Computed values

* SrLaSi2 in Cmcm, no. 63: DFT-PBEsol bulk modulus 53 GPa
* AgCd2GaSe4 in I-42m, no. 121: DFT-PBEsol bulk modulus 56 GPa
* In5PAs4 in Imm2, no. 44: PET-MAD-S 1.6 (machine-learned potential) bulk modulus 57 GPa
* Sc3TiAu4 in P4/mmm, no. 123: MACE-MPA-0 (machine-learned potential) bulk modulus 92 GPa
* Cu7Ge in Fm-3m, no. 225: PET-OMAD-S (machine-learned potential) bulk modulus 140 GPa
* BaPt2Au4 in I4/mmm, no. 139: MACE-MPA-0 (machine-learned potential) bulk modulus 114 GPa
* SrWS4 in I41/a: PET-OMat-S (machine-learned potential) bulk modulus 31 GPa
* Mg2Si2P3As in C2, no. 5: DFT-PBEsol bulk modulus 72 GPa
* Hf2Ni2AlSb in I-42d, no. 122: DFT-PBEsol bulk modulus 141 GPa
* Ti3MoIr2 in Cmmm: MACE-MPA-0 (machine-learned potential) bulk modulus 198 GPa
* Fe7Pd in Im-3m, no. 229: SevenNet-0 (machine-learned potential) bulk modulus 185 GPa
* PdCuZnAl in F-43m, no. 216: PET-OMat-S (machine-learned potential) bulk modulus 132 GPa